Calculated properties

1. O segregated to the coincidence interface between Ru(0001) and N-terminated TaN(0001) in the WC structure, 1 solute per 1.01 nm², 16:13 surface unit cell match, twist angle 13.9°, TaN strain 2.2% and 2.2%: DFT (r2SCAN) (remark: not checked against measurements; an idealized interface, with no sites tried inside the TaN; the fracture surfaces are metastable) ΔE$_{FS}$ of an interstitial solute, bulk Ru site to TaN fracture surface (negative if bound) -4.84 eV
2. N at the (10-12)[1-210] symmetric tilt grain boundary in hcp Ru, one solute atom per 0.69 nm²: DFT (r2SCAN) (remark: not checked against measurements) free-surface segregation energy from an interstitial site in bulk Ru (negative if bound), solute left where the cleavage finds it -2.36 eV
3. N at the coincidence interface between Ru(0001) and bcc Ta(110), area per solute 0.76 nm², surface cell ratio 6:5, relative rotation 19.5°, residual Ta strain 0.2% / -1.8%: DFT (r2SCAN) (remark: not checked against measurements; an idealized interface, with no sites tried inside the Ta; the conductor would break within itself first) free-surface segregation energy from an interstitial site in bulk Ru (negative if bound) (solute on the Ta fracture surface) -5.07 eV